| Crystal | Symmetry | Method | Crystal density [g/cm3] | ΔE vs. competing phases [meV/atom] | Cohesive energy [eV per atom] | N(EF) [per eV per atom] |
|---|---|---|---|---|---|---|
| Y3HfN4 | No. 65 | r2SCAN | 7.60 | 10 | 6.70 | 0.14 |
| K2Sb3S6 | No. 12 | r2SCAN+rVV10 | 3.55 | 93 | 3.23 | 0.69 |